Simulation summary

According to ωB97M-V/SMD//B3LYP-D4, the TS for Ta-O bond breaking by H2O in the TaO(OH)<sub>2</sub>-OTaO(OH)<sub>2</sub> cluster model of Ta<sub>2</sub>O<sub>5</sub>, in water (1 further explicit water, in pure water, hydrolysis; at this point: Ta-O breaks) has a Wiberg bond order (WBO) of the tantalum–oxygen bond to the leaving group of 0.05, a net atomic charge of the tantalum centre from intrinsic atomic orbitals of 2.02 e and an IAO partial charge of the leaving oxygen atom of -0.86 e.
According to ωB97M-V/SMD//B3LYP-D4, the fifth transition state in the aqueous cleavage of the Ta-O bond of TaO(OH)2-OTaO(OH)2 (a cluster model of Ta2O5) by HF2⁻ (3 further explicit waters, etchant at 1 mol/L, a path on which the metal first binds the new group; at this point: Ta-O breaks) has a Wiberg bond order (WBO) of the tantalum–oxygen bond to the leaving group of 0.03, a net atomic charge of the tantalum centre from intrinsic atomic orbitals of 1.99 e and an IAO partial charge of the leaving oxygen atom of -0.83 e.